First-principles data

We ran r2SCAN on tetragonal Cu₉Hg₂Ge (P4/mmm) (remark: doubtful) and found that its G_H is 43.96 GPa, its polycrystalline Poisson's ratio ν (Hill average) is 0.355, its polycrystalline longitudinal elastic wave velocity v_l is 4.236 km/s, its shear sound speed (polycrystalline) is 2.010 km/s and its θ_D from elastic constants is 284.1 K.

When hexagonal Sr₂NiPd (P6₃/mmc) is calculated with MACE-MPA-0 (machine-learned potential), the G_H is 12.88 GPa, the Young's modulus E in the Hill approximation is 33.53 GPa, the second-order elastic constant C11 is 60.65 GPa, the second-order elastic constant C12 is 27.71 GPa, the second-order elastic constant C13 is 11.93 GPa and the second-order elastic constant C33 is 39.92 GPa.

We ran PET-MAD-S 1.6 (machine-learned potential) on monoclinic NaBi₂S₃F (P2₁/m) and found that its G_H is 18.50 GPa, its Young's modulus E in the Hill approximation is 47.48 GPa, its polycrystalline Poisson's ratio ν (Hill average) is 0.283, its polycrystalline longitudinal elastic wave velocity v_l is 3.278 km/s, its shear sound speed (polycrystalline) is 1.802 km/s and its θ_D from elastic constants is 209.8 K.

When rhombohedral Hf₃Co₄Al (R3̄m) is calculated with PET-OMat-S (machine-learned potential), the G_H is 76.66 GPa, the Young's modulus E in the Hill approximation is 197.2 GPa, the second-order elastic constant C11 is 256.4 GPa, the second-order elastic constant C12 is 99.57 GPa, the second-order elastic constant C13 is 104.3 GPa and the second-order elastic constant C33 is 253.2 GPa.

We ran MACE-MPA-0 (machine-learned potential) on cubic CdCr₂Te₄ (Fd3̄m) and found that its G_H is 18.39 GPa, its Young's modulus E in the Hill approximation is 49.28 GPa, its second-order elastic constant C11 is 67.70 GPa, its second-order elastic constant C12 is 43.18 GPa, its second-order elastic constant C44 is 24.13 GPa and its polycrystalline Poisson's ratio ν (Hill average) is 0.340.

We ran PET-OMat-S (machine-learned potential) on tetragonal In₂Au₄SbAs (I4/mmm) and found that its G_H is 8.76 GPa, its Young's modulus E in the Hill approximation is 25.21 GPa and its polycrystalline Poisson's ratio ν (Hill average) is 0.438.

When rhombohedral SrPdCl₆ (R3̄m) is calculated with PET-MAD-S 1.6 (machine-learned potential) (remark: doubtful: it relaxed to a cell whose proportions differ from the given one's by over 8%), the G_H is 12.07 GPa, the Young's modulus E in the Hill approximation is 27.35 GPa, the second-order elastic constant C11 is 20.14 GPa, the second-order elastic constant C12 is 0.41 GPa, the second-order elastic constant C13 is 8.23 GPa and the second-order elastic constant C33 is 57.95 GPa.

When cubic Lu₆Bi₂O (Fm3̄m) is calculated with MACE-MPA-0 (machine-learned potential), the G_H is 8.62 GPa, the Young's modulus E in the Hill approximation is 24.21 GPa, the second-order elastic constant C11 is 47.84 GPa, the second-order elastic constant C12 is 39.80 GPa, the second-order elastic constant C44 is 14.27 GPa and the polycrystalline Poisson's ratio ν (Hill average) is 0.405.